First-principles data

crystal	space group	theory	result
LiGe3SbTe5	R3m	r²SCAN+rVV10 shifted to the HSE06 gap	refractive index at long wavelengths 5.47; electronic permittivity 29.9; refractive index at 589 nm 6.26; birefringence at long wavelengths 0.517; birefringence at 589 nm 2.060; onset of direct absorption at 1 per μm 1.07 eV
cubic perovskite rubidium lead trifluoride	-	r²SCAN shifted to the HSE06 gap with spin–orbit coupling	refractive index at long wavelengths 1.69; electronic permittivity 2.85; refractive index at 589 nm 1.75; onset of direct absorption at 1 per μm 2.81 eV; calculated onset above band gap 0.07 eV; onset of direct absorption at 10 per μm 4.34 eV
rhenium selenide sulfide	P-1	r²SCAN+rVV10 shifted to the HSE06 gap	refractive index at long wavelengths 3.44; electronic permittivity 11.9; refractive index at 589 nm 4.14; birefringence at long wavelengths 0.853; birefringence at 589 nm 1.569; onset of direct absorption at 1 per μm 1.66 eV
AlAsS4	P222	r²SCAN+rVV10 shifted to the HSE06 gap	refractive index at long wavelengths 2.16; electronic permittivity 4.68; refractive index at 589 nm 2.25; birefringence at long wavelengths 0.118; birefringence at 589 nm 0.123; Abbe number 16
Sr2PbV2O8	R3m	r²SCAN shifted to the HSE06 gap	refractive index at long wavelengths 2.10; electronic permittivity 4.41; refractive index at 589 nm 2.16; birefringence at long wavelengths 0.029; birefringence at 589 nm 0.029; Abbe number 25
CuV4O11	Cm	r²SCAN shifted to the HSE06 gap	refractive index at long wavelengths 2.38; electronic permittivity 5.68; refractive index at 589 nm 2.52; birefringence at long wavelengths 0.140; birefringence at 589 nm 0.153; onset of direct absorption at 1 per μm 2.83 eV
CsMgP	P4/nmm	r²SCAN+rVV10 shifted to the HSE06 gap	refractive index at long wavelengths 2.47; electronic permittivity 6.09; refractive index at 589 nm 2.73; birefringence at long wavelengths 0.031; birefringence at 589 nm 0.095; onset of direct absorption at 1 per μm 2.21 eV
Cs4Pd(PO4)2	P-1	r²SCAN shifted to the HSE06 gap	refractive index at long wavelengths 1.65; electronic permittivity 2.73; refractive index at 589 nm 1.67; birefringence at long wavelengths 0.123; birefringence at 589 nm 0.143; Abbe number 41
dirubidium carbonate	P21/c	r²SCAN shifted to the HSE06 gap	refractive index at long wavelengths 1.55; electronic permittivity 2.39; refractive index at 589 nm 1.56; birefringence at long wavelengths 0.092; birefringence at 589 nm 0.097; Abbe number 66
LaHAt2	P63/mmc	r²SCAN+rVV10 shifted to the HSE06 gap	refractive index at long wavelengths 2.38; electronic permittivity 5.67; refractive index at 589 nm 2.52; birefringence at long wavelengths 0.022; birefringence at 589 nm 0.019; Abbe number 14
Na2CeCuF8	P-1	r²SCAN shifted to the HSE06 gap	refractive index at long wavelengths 1.57; electronic permittivity 2.47; refractive index at 589 nm 1.61; birefringence at long wavelengths 0.128; birefringence at 589 nm 0.169; Abbe number 18
Sr3USc2P6	C2/m	r²SCAN shifted to the HSE06 gap	refractive index at long wavelengths 3.39; electronic permittivity 11.5; refractive index at 589 nm 3.98; birefringence at long wavelengths 0.315; birefringence at 589 nm 0.542; onset of direct absorption at 1 per μm 1.46 eV
K3Nd(PO4)2	P21/m	r²SCAN shifted to the HSE06 gap	refractive index at long wavelengths 1.64; electronic permittivity 2.71; refractive index at 589 nm 1.66; birefringence at long wavelengths 0.010; birefringence at 589 nm 0.011; Abbe number 68
K6SrCl8	Fm-3m	r²SCAN+rVV10 shifted to the HSE06 gap	refractive index at long wavelengths 1.53; electronic permittivity 2.35; refractive index at 589 nm 1.55; Abbe number 50; onset of direct absorption at 1 per μm 6.70 eV; calculated onset above band gap 0.01 eV
HoTe2O5Cl	P-1	r²SCAN+rVV10 shifted to the HSE06 gap	refractive index at long wavelengths 2.10; electronic permittivity 4.41; refractive index at 589 nm 2.17; birefringence at long wavelengths 0.131; birefringence at 589 nm 0.157; Abbe number 22
CsYBe2Br8	R-3	r²SCAN+rVV10 shifted to the HSE06 gap	refractive index at long wavelengths 1.85; electronic permittivity 3.41; refractive index at 589 nm 1.88; birefringence at long wavelengths 0.006; birefringence at 589 nm 0.008; Abbe number 31